* La4IrPdTe2 (P2/m), neutral Te vacancy (site 1 of 2), 32-atom cell: r2SCAN meta-GGA DOS within ~0.4 eV of EF 0.645 states/eV per atom
* ordered Sn0.5Ge0.25Si0.25 (P-6m2, hexagonal), In_Si, on 1 of 8 sublattice sites: HSE06 hybrid DFT DOS within ~0.4 eV of EF 0.095 states/eV per atom
* GeSiC (P1, triclinic), neutral H_i, supercell of 48 atoms: DFT (PBEsol) DOS within ~0.4 eV of EF 0.135 states/eV per atom
* Ba2Cu3BiO6 (P4/mmm), neutral Bi vacancy, 48-atom cell: r2SCAN+SOC DOS within ~0.4 eV of EF 0.584 states/eV per atom
* Al6Sb5As (P-62m, hexagonal): HSE06 hybrid DFT DOS within ~0.4 eV of EF 0.278 states/eV per atom
* D019 WIr3 (P63/mmc): r2SCAN meta-GGA DOS within ~0.4 eV of EF 0.527 states/eV per atom
* WTi2VC4 (R-3m, rhombohedral), neutral antisite vanadium on the tungsten sublattice, supercell of 32 atoms: optB88-vdW DOS within ~0.4 eV of EF 0.399 states/eV per atom
* ordered LaIn0.2Al0.8 (P4/mmm, tetragonal): TM DOS within ~0.4 eV of EF 0.537 states/eV per atom
* ScHfMo4 (F-43m, cubic), neutral Mo_Hf, supercell of 24 atoms: r2SCAN+D3(BJ)-ATM+SOC DOS within ~0.4 eV of EF 0.654 states/eV per atom
* rocksalt chromium nitride, Pt_Cr, on 1 of 16 sublattice sites: r2SCAN+rVV10 (remark: not the ground state) DOS within ~0.4 eV of EF 0.222 states/eV per atom, spin polarization around the Fermi energy 51.26 %, total spin moment ms of the cell 45.46 μ_B, highest spin magnetic moment among all atomic sites 2.702 μ_B
* Hf4SnAsN2 (P-6m2, hexagonal): r2SCAN+rVV10 (remark: doubtful) DOS within ~0.4 eV of EF 0.358 states/eV per atom
* Mg2BiO4 (I4_1/amd, tetragonal): HISS DOS within ~0.4 eV of EF 0.260 states/eV per atom
* BaBi4O6Cl2 (I4/mmm), I substituting for Cl, 1 in 4: r2SCAN+D3(BJ) DOS within ~0.4 eV of EF 0.129 states/eV per atom
* TiTa5 (P2_1/m, monoclinic), Hf_Ti, on 1 of 4 sublattice sites: DFT (PBEsol) DOS within ~0.4 eV of EF 1.405 states/eV per atom
* TiMo2VS8 (P3m1, trigonal): r2SCAN meta-GGA DOS within ~0.4 eV of EF 0.195 states/eV per atom, spin polarization around the Fermi energy -19.48 %, highest spin magnetic moment among all atomic sites 0.981 μ_B
* Pd19PtAl8 (C2): r2SCAN+D3(BJ) DOS within ~0.4 eV of EF 0.338 states/eV per atom
* V4AlS8 (F-43m), Br substituting for S (4-fold site), 1 in 16: r2SCAN+D3(BJ) DOS within ~0.4 eV of EF 0.257 states/eV per atom, spin polarization around the Fermi energy 32.07 %, total spin moment ms of the cell 11.02 μ_B, highest spin magnetic moment among all atomic sites 1.699 μ_B
* TiMo2NbS8 (Imm2, orthorhombic), neutral V_S (site 3 of 4), supercell of 24 atoms: r2SCAN meta-GGA DOS within ~0.4 eV of EF 0.287 states/eV per atom, spin polarization around the Fermi energy 18.95 %, total spin moment ms of the cell 2.167 μ_B, highest spin magnetic moment among all atomic sites 0.409 μ_B
* Pd2In3 (P-3m1, trigonal), Nb_Pd, doped with 16.7% niobium: MN12-SX DOS within ~0.4 eV of EF 0.355 states/eV per atom
* MgRhCu2 (P4/mmm), neutral Cu vacancy, 32-atom cell: r2SCAN+SOC DOS within ~0.4 eV of EF 0.524 states/eV per atom
* L12 Ni3Ge (Pm-3m), Mo substituting for Ge, 25% Mo: DFT (PBEsol) DOS within ~0.4 eV of EF 0.697 states/eV per atom
* Sc3PdGa5 (P-62m): mTASK DOS within ~0.4 eV of EF 0.223 states/eV per atom
* V2AlN (P6_3/mmc, hexagonal), neutral Vac_V, supercell of 32 atoms: r2SCAN meta-GGA DOS within ~0.4 eV of EF 0.604 states/eV per atom
* Y6In2CO (Fm-3m, cubic), S_O, on 1 of 4 sublattice sites: DFT-LDA DOS within ~0.4 eV of EF 0.417 states/eV per atom